First-principles data

1. intermetallic NiIr₂ (013) surface [Immm, No. 71], no spin: r²SCAN surface energy 2.49 J/m²
2. ZrGeTe₃ (101) surface [Pnma, No. 62]: r²SCAN surface energy 0.08 J/m²